Task: estimate the optB88-vdW on rev-vdW-DF2 geometries result for an ordered monolayer of the phosphonic acid C6H2F5O3P (R-PO(OH)2 → RPO3H* + ½ H2, R = pentafluorophenyl) on bare Ir(111) (2.62 molecules per nm², 1 per cell) (remark: not checked against measurements; a thicker slab probably binds a little more strongly).
Answer: reaction energy per molecule (from the uncoated surface and the gas, negative if favourable) -1.68 eV

Task: estimate the r2SCAN result for Cl substituting for Si at the metastable form of the coincidence interface of C54 TiSi2(001) with N-terminated TiN(111) (solute coverage of one atom per 1.38 nm², surface unit cells matched 7:19, relative rotation 4.2°, -3.1% and -3.6% strain on TiN, a < b < c setting) (remark: not checked against measurements; an idealized interface, with no sites tried inside the TiN; the clean interface may be only metastable).
Answer: segregation energy from a substitutional site in bulk TiSi2 (negative if bound) (most stable site) -1.39 eV

Q: What does r2SCAN give for an O atom (bonded to 2 Ga and 1 Zn; 3.42 Å from the defect) at interstitial H (charge +1; as a hydroxyl; nearest metals Ga at 2.4 Å, Zn at 2.6 Å, Ga at 2.7 Å, Ga at 3.3 Å and In at 3.4 Å) in amorphous In-Ga-Zn oxide (In:Ga:Zn = 1:2:1) (remark: such values missed their lab check; a learned potential made the glass)?
A: The quadrupole coupling C_Q of ¹⁷O is 4.85 MHz and the field-gradient asymmetry η is 0.09.

Q: What does LAK ΔSCF on r2SCAN geometries give for an O atom (of a hydroxyl; neighbours Ga at 1.89 Å (which has 4 O), Zn at 2.09 Å (4 O), Zn at 2.45 Å (5 O); H at 0.990 Å; 0.99 Å from the defect) at interstitial H (charge -1; as a hydroxyl; nearest metals Ga at 2.2 Å, Ga at 2.2 Å, Zn at 2.4 Å, Ga at 2.9 Å and Ga at 3.1 Å) in amorphous Ga-Zn oxide (Ga:Zn = 2:1) (remark: a learned potential made the glass; metals trap two of the electrons; without the cell's charged background, about 0.2 eV higher per unit of positive charge)?
A: The core-level O 1s binding-energy shift (relative to its element's mean in the defect-free film) is 0.97 eV.

Task: estimate the r2SCAN+rVV10 on rev-vdW-DF2 geometries result for an ordered monolayer of the phosphonic acid C10H6F17O3P (R-PO(OH)2 → RPO3H* + H*, R = 1H,1H,2H,2H-perfluorodecyl, H* on a surface anion) on bare tetragonal SrTiO3(001), TiO2-ended (remark: this kind of calculation missed its lab check).
Answer: packing density with the lowest energy per molecule (out of 1.65, 2.2 and 3.3) 1.65 molecules/nm²

Task: estimate the DD-r2SCAN result for germanium substituting for gallium next to manganese substituting for gallium in wurtzite gallium nitride (P63mc) (ground-state structure at each charge state q) (remark: not checked against measurements).
Answer: transition level above valence band (+1/0) 1.41 eV, pressure coefficient of the transition level's height above the valence band (+1/0) 14 meV/GPa and pressure coefficient of the transition level's depth below the conduction band (+1/0) 23 meV/GPa

Task: estimate the r2SCAN ΔSCF on r2SCAN+rVV10 geometries result for an O atom (bonded to C; O-C 1.14 Å; one of 3 alike) of intact adsorbed dicobalt hexacarbonyl tert-butylacetylene on clean NiSi(010) surface (indexed in Pnma with b as the shortest axis) (at a coverage of 0.44/nm²) (remark: not checked against measurements; the thin slab distorts; the surface is metastable, as it has a lower form; partly dissociated, with a bond stretched by over 18%; a bond of the surface opens; a charge-transfer final state, so the main line may lie higher).
Answer: core-level O 1s binding-energy shift (relative to O bonded to C in gaseous CCTBA, after adding the adsorbate-free surface's work function) -2.01 eV and final-state (screening) part of the O 1s shift (relative to O bonded to C in gaseous CCTBA, after adding the adsorbate-free surface's work function) -1.83 eV

Q: What does PBEsol on r2SCAN geometries give for a tin interstitial in niobium diboride (P6/mmm) (remark: not checked against measurements; it pushes an atom of B off its site)?
A: The solution energy (against bulk Sn) is 12.94 eV.

Q: What does BEEF-vdW on rescaled rev-vdW-DF2 geometries give for one H_Si substitutional defect at 0.3 Å depth under the C49-TiSi2(021) surface with Si termination (axes a < c < b, H sits at the side of the vacancy, whose formation is included) (remark: the same calculation in rev-vdW-DF2 missed its lab check on pure metals; the real surface would probably be partly covered by its own adatoms)?
A: The substitution energy (H taken from gaseous ½ H2, Si returned to solid Si) is 0.50 eV and the segregation energy (from the like site 5.1 Å deep, negative if this site is favored) is -1.54 eV.

Task: estimate the PBEsol on HSE06 geometries result for interstitial H (charge +1; 5.2 Å into the GaN from the interface at the N face (000-1) of GaN; nearest its centre are H at 0.0 Å, N at 1.0 Å and Ga at 1.9 Å) in a stack of Si3N4 on the polar faces of GaN (remark: atoms' shifts narrowly missed their lab check; one small model of the interface).
Answer: initial-state N 1s binding-energy shift caused by the defect (one atom 3.4 Å from the defect's centre) 0.36 eV, initial-state Ga 2p binding-energy shift caused by the defect (one atom 3.4 Å from the defect's centre) 0.40 eV and initial-state N 1s binding-energy shift caused by the defect (one atom 3.5 Å from the defect's centre) 0.36 eV

Q: What does PBEsol + Landauer transport give for the boundary in a bicrystal of WC-type TaN twinned on (41-51) (remark: the same calculation in r2SCAN missed its lab check on pure metals' clean boundaries; a lower structure may exist; sensitive to the cell, as the crystal has few channels)?
A: The specific resistance is 79.5 fΩ m², the mean electron reflection probability is 78.1 % and the Landauer conductance per area is 0.009829 ×10¹⁵ S/m².

Q: What does PBEsol give for Zr at the coincidence interface of Rh(111) with O-terminated α-quartz SiO2(0001) (one solute atom per 0.81 nm², matched at 13:4 surface cells, rotated by 13.9°, SiO2 strained by -1.5% and -1.5%) (remark: the same calculation in r2SCAN missed its lab check; an idealized interface, with no sites tried inside the SiO2; the fracture surfaces are metastable; the bare oxygen-rich face may have a lower form)?
A: The Rice-Wang change in the work of separation per solute atom (negative if embrittling) (solute on the Rh fracture surface) is 2.71 eV.

Task: estimate the r2SCAN ΔSCF on r2SCAN+rVV10 geometries result for a surface W atom (bonded to 10 W, and to Al of the adsorbate; level with the adsorbate-free surface's top heavy atom) beside intact adsorbed AlMe2(OiPr) on bare W(110) surface (at a coverage of 0.88/nm²) (remark: its lab check passed, but had no case like this; at best metastable, as a reacted form is lower).
Answer: core-level W 4f7/2 binding energy (from the Fermi level, calibrated to one measured line) 31.01 eV, core-level W 4f7/2 binding-energy shift (relative to the substrate's own line) -0.38 eV, initial-state part of the W 4f7/2 shift (relative to the substrate's own line) -0.25 eV and final-state (screening) part of the W 4f7/2 shift (relative to the substrate's own line) -0.13 eV

Task: estimate the harmonic transition-state theory on optB88-vdW//rev-vdW-DF2 result for the reaction O2* → 2 O* on Al/Cu-terminated η2-CuAl(001) (axes b < c < a) (remark: the same calculation in rev-vdW-DF2 missed its lab check on barriers; the saddle has no imaginary mode on a rigid slab; it probably has a faster way to split; the saddle is mainly another motion than the bond's breaking).
Answer: log10 of the forward rate constant in s⁻¹ (200 °C) 12.1, log10 of the forward rate constant in s⁻¹ (300 °C) 12.1, log10 of the forward rate constant in s⁻¹ (400 °C) 12.1, log10 of the backward rate constant in s⁻¹ (300 °C, per site at unit coverages) -23.7 and log10 of the reaction probability per collision from the gas (300 °C) 0.0

Q: What does r2SCAN+rVV10 give for a C atom (bonded to 3 H and O) of intact adsorbed MeOH on La2O3(0001) (hexagonal, hydroxylated, 10.0 OH/nm²) (at a coverage of 0.83/nm²) (remark: one of several forms of this termination; the surface is metastable, as it has a lower form; a bond of the surface opens)?
A: The shortest bond length C-H is 1.09 Å, the longest bond length C-H is 1.10 Å, the bond length C-O is 1.42 Å and the height above the adsorbate-free surface's top heavy atom is 1.3 Å.

Task: estimate the r2SCAN-D4/SMD//B3LYP-D4 result for the reaction in which peracetic acid oxidizes the Ge–Sn bond of the GeSn model cluster Ge(OH)3–SnH3 in water (3 additional explicit water molecules, 1 M etchant, stepwise oxidation) (remark: this method missed its lab check).
Answer: Gibbs energy barrier at 25 °C (largest rise from the reactants or any minimum reached first) 69.1 kJ/mol and log10 of the Eyring rate per bond in s⁻¹ (25 °C, 1 mol/L of etchant) 0.7